Computed values

crystal, symmetry, method, remark, formation energy [eV/atom]
Cs1 Cu3 S2, P-3m1, WC, doubtful: it includes the strain energy of another functional's geometry, -0.50
Sr2HfRuO6, P4/mcc, DFT (PBEsol), doubtful: it includes the strain energy of another functional's geometry, -2.66
Al1 Mo1, P3m1, PET-OMAD-S (machine-learned potential), -, 0.04
Co1 Ir1 Ni1 Ru1 Si8, Pmm2, RPBE, doubtful: it includes the strain energy of another functional's geometry, -0.37